We ran r2SCAN meta-GGA on Ti on Si's site next to interstitial F in 4H-SiC (P63mc) (4H polytype, charge -1, on the Si site with 4 C at 1.89 to 1.90 Å) (remark: such values missed their lab check) and found that its mean C 1s BE shift vs. defect-free bulk in the initial-state approximation (2 atoms 2.0 Å from the defect centre, lower-valued of 2 groups at this distance) is -1.05 eV, its C 1s BE shift vs. defect-free bulk in the initial-state approximation (single atom 2.0 Å from the defect centre, higher-valued of 2 environments at this distance) is -0.78 eV, its initial-state Si 2p core-level shift (CLS) in binding energy vs. pristine bulk, mean over 2 atoms 2.4 Å from the defect centre is -0.21 eV, its initial-state Si 2p core-level shift (CLS) in binding energy vs. pristine bulk, mean over 2 atoms 2.7 Å from the defect centre is -0.33 eV, its initial-state C 1s core-level binding-energy shift relative to the perfect crystal (single atom 2.9 Å from the defect center, lower value of the 2 inequivalent sites at that distance) is -0.77 eV and its average initial-state C 1s core-level shift (CLS, binding-energy scale) from pristine bulk for 2 atoms in the shell 2.9 Å from the defect center, higher in value of the shell's 2 environments is -0.52 eV.